Calculated properties

Calculations on the gas-phase dissociative electron attachment e⁻ + Mg(SMe)2 → Mg(SMe) + SMe⁻ with r2SCAN-D4//ωB97X-D3(BJ) (remark: not checked against measurements) yield a thermochemical threshold energy at 0 K of 1.34 eV.
With ωB97M-V//ωB97X-D3(BJ), we obtain for the gas-phase ligand exchange Mo(N(CH3)2)4 + SiH2Cl2 → Mo(N(CH3)2)3Cl + SiH2ClN(CH3)2 (remark: not checked against measurements) a reaction enthalpy at 298 K of -45.4 kJ/mol, a Gibbs energy of reaction at 100 °C and 1 bar of -54.6 kJ/mol, a Gibbs energy of reaction at 200 °C and 1 bar of -56.9 kJ/mol, a Gibbs energy of reaction at 300 °C and 1 bar of -59.2 kJ/mol and a Gibbs energy of reaction at 400 °C and 1 bar of -61.3 kJ/mol.
With HISS, we obtain for a Si3≡Si• dangling bond near the HfO₂/Si(001) interface (0.7 Å into the Si from interface 2, the lower (001) face of Si against HfO2, total charge 0, reaction: Si• + H2O → Si-OH + H) (remark: one path at one site in one model; the released atom ends up bonded, not free; an end point may not be fully relaxed; the path dips below its end; not checked against measurements) an energy of the final state relative to the neutral dangling bond alone and H2O in the gas of -0.99 eV.
Calculations on the reaction SiH3Cl(g) → SiH2Cl* + H* (dissociative adsorption) at two neighbouring atoms of a step's edge (bare Si and bare Si) on otherwise H-covered Si(001)-2×1 with unrebonded SB steps (4.73 nm² cell) with r2SCAN+rVV10 (remark: its electronic state is in doubt) yield a zero-point correction to the activation barrier (from the adsorbed state) of -0.05 eV and a zero-point correction to the transition-state energy (relative to the separated reactants) of -0.03 eV.